{"formula": "Ta2NbN3", "sg": "P-3m1", "xc": "DFT-PBE", "remark": "doubtful: it includes the strain energy of another functional's geometry", "E − E(P63/mmc ordering) [meV atom⁻¹]": 0.045}
{"formula": "CoCu", "sg": "P3m1", "xc": "MACE-MPA-0 (machine-learned potential)", "E − E(P63/mmc ordering) [meV atom⁻¹]": -79.64}
{"formula": "CrWN2", "sg": "P3m1", "case": "P3m1 order with 6% unlike pairs", "xc": "DFT-r2SCAN", "remark": "doubtful: it includes the strain energy of another functional's geometry", "E − E(P63/mmc ordering) [meV atom⁻¹]": 80.44}
{"formula": "NaLiSe2", "sg": "P-3m1", "xc": "DFT (LDA)", "E − E(P63/mmc ordering) [meV atom⁻¹]": -1.120}
{"formula": "LiNbO2", "sg": "P-6m2", "xc": "DFT-PBEsol", "remark": "doubtful: it includes the strain energy of another functional's geometry", "E − E(P63/mmc ordering) [meV atom⁻¹]": 566.8}
{"formula": "YCo3AlSi", "sg": "P6/mmm", "xc": "DFT-PBEsol", "remark": "doubtful: it includes the strain energy of another functional's geometry", "E − E(P63/mmc ordering) [meV atom⁻¹]": -19.05}